We ran DFT-r2SCAN on BiCo2O6 in P-31m and found that its resistivity × mean free path (ρλ) is 24.7 10⁻¹⁶ Ω m², its product of bulk resistivity and mean free path along the most favourable axis is 15.3 10⁻¹⁶ Ω m², its resistivity scaling figure of merit ρ_0 × λ (worst axis) is 35.7 10⁻¹⁶ Ω m² and its signed spin polarisation of the current (majority +, minority −) is 10 %. We ran DFT-r2SCAN on KIr2O6 in P-31m and found that its resistivity × mean free path (ρλ) is 114.5 10⁻¹⁶ Ω m², its product of bulk resistivity and mean free path along the most favourable axis is 76.4 10⁻¹⁶ Ω m² and its signed spin polarisation of the current (majority +, minority −) is 0.00 %.